Calculated properties

Crystal; Space group; System; Method; Remark; Minimum incident Xe ion energy to transfer the threshold displacement energy (any surviving defect) [eV]; Threshold electron energy for any lasting knock-on damage [keV]
C; Fd-3m; recoiling C atom, bonded to 4 C, 184-atom cell at 0 K, kicked about 3° off [110], 37° from pointing at a bonded neighbour, on a line that passes 0.1 Å from the C atom 2.5 Å ahead; r2SCAN molecular dynamics; "not checked against measurements; from the kinematics of one head-on collision with a free atom"; 192; 258